When AuInSnS3 (Cmcm) is calculated with r2SCAN, the band centre from the valence band top (filled shells, Sn 5s) is -5.99 eV, the electrons per atom (filled shells, Sn 5p) is 1.8, the electrons per atom (filled shells, S 3p) is 4.6 and the band centre from the valence band top (filled shells, S 3p) is -3.35 eV.

We ran GW (G0W0@r2SCAN) on Sr3CdPtO6 (R-3c) and found that its calculated band gap is 4.0 eV.

We ran HSE06 on monoclinic Mn5Cr3O16 (Cm) and found that its sizes of the largest moments within atomic spheres (Mn) is 2.73 μB, its sizes of the largest moments within atomic spheres (Cr) is 1.74 μB and its sizes of the largest moments within atomic spheres (O) is 0.12 μB.

We ran r2SCAN+rVV10 on rhombohedral PaHSeBr (R3m) and found that its resistivity times mean free path along worst axis is 248 ×10⁻¹⁶ Ω m² and its spin polarisation of current is 100 %.

When hexagonal EuSnSi3O9 (P-6c2) is calculated with r2SCAN, the electrons per atom (filled shells, Eu 5d) is 0.6, the band centre from the valence band top (filled shells, Eu 5d) is -6.62 eV, the electrons per atom (filled shells, Eu 4f) is 7.0, the band centre from the valence band top (filled shells, Eu 4f) is -0.09 eV, the electrons per atom (filled shells, Sn 5s) is 0.6 and the band centre from the valence band top (filled shells, Sn 5s) is -11.16 eV.

When rhombohedral Na2CeBr6 (R-3) is calculated with r2SCAN+rVV10, the energy above hull is 1 meV/atom, the cohesive energy is 3.50 eV/atom and the density is 3.88 g/cm³.

We ran r2SCAN on tetragonal SmMn2Si2 (I4/mmm) and found that its bulk modulus is 94 GPa.

When Ra2EuSbO6 (Fm-3m) is calculated with r2SCAN shifted to the HSE06 gap, the refractive index at long wavelengths is 1.90, the electronic permittivity is 3.62, the refractive index at 589 nm is 1.93, the Abbe number is 34, the onset of direct absorption at 1 per μm is 3.48 eV and the calculated onset above band gap is 0.14 eV.

When Y2AgSn (Amm2) is calculated with r2SCAN (remark: metallic, and in good metals electrons carry most of the heat), the electronic thermal conductivity by Wiedemann Franz at 300 K is 17 W/(m K), the bulk over shear modulus is 1.80, the longitudinal sound speed is 4.34 km/s, the transverse sound speed is 2.45 km/s, the mean sound speed is 2.73 km/s, the Debye temperature is 272 K and the minimum lattice thermal conductivity is 0.58 W/(m K).

We ran r2SCAN+rVV10 on orthorhombic SrPdSnSb (Cmcm) and found that its interband ε2 (0.5 eV) is 41, its interband ε2 (0.75 eV) is 35, its interband ε2 (1 eV) is 33, its interband ε2 (1.25 eV) is 22, its interband ε2 (1.5 eV) is 16 and its interband ε2 (2 eV) is 16.

We ran r2SCAN on orthorhombic Ti2Pt8Ge (Immm) and found that its field gradient Vzz (Ti) is -1.94 ×10²¹ V/m², its field gradient's asymmetry (Ti) is 0.56, its quadrupole coupling size (Ti) is 11.6 MHz, its highest NQR line (Ti) is 2.40 MHz, its field gradient Vzz (Ge) is 10.9 ×10²¹ V/m² and its field gradient's asymmetry (Ge) is 0.47.

We ran r2SCAN+U on V6O13 (C2/m) and found that its permittivity at 633 nm (ε1) is 4.8 and its permittivity at 633 nm (ε2) is 3.4.